Computed values

DD-PBE0 on r²SCAN geometries run on interstitial Ge in H-free amorphous SiOC at 9% C, charge +2, Fermi level at mid-gap, mean over cells' lowest sites (remark: not checked against measurements; the glass is a bond-switching model) finished: solution energy (against a free Ge atom) = -1.33 eV
DFT-r2SCAN run on RhSi (Pnma), free-standing 0.94 nm diameter [100] nanowire, 28 atoms per repeat, as Rh14Si14, 300 K, current along the wire, by projection on atomic spheres (remark: partly reconstructed from the ideal cut; very sensitive to the Fermi level) finished: share of the ballistic conductance (on the undercoordinated atoms) = 80.0 %
rev-vdW-DF2 run on SiH₄(ads) → SiH₃(ads) + H(ads) on acetylacetonate-covered Mo(110) (2.3 ligands/nm²), 1.75 nm² cell, acac: acetylacetonate (remark: not checked against measurements; an adsorbed state may be short-lived; it may split as it lands; the layer has a lower arrangement that the search missed) finished: reaction energy (each species adsorbed separately) = -0.32 eV
RPBE on r²SCAN geometries run on cubic Al₂Pt (Fm-3m), Pd_Pt defect, rich limits set by the pure elements or spontaneous vacancies, ignoring other compounds (remark: not checked against measurements) finished: solution energy (Pt-rich, Pd from bulk Pd) = 0.86 eV, solution energy (Al-rich, Pd from bulk Pd) = -1.78 eV